First-principles data

[rev-vdW-DF2] CCHCHCHCH ring adsorbed on Cu(111): shortest interfacial C–Cu bond, adsorbate C to surface Cu = 1.98 Å, maximum C-C bond length within the adsorbate = 1.46 Å, d(C–H) in the adsorbate = 1.09 Å